DFT results

## Cu8Al2Si (space group C2/m), (010) surface
r²SCAN results
work function: 4.65 eV

## tantalum germanide (Ta3Ge) (space group Pnma), (100) surface plane
r²SCAN results
work function: 3.71 eV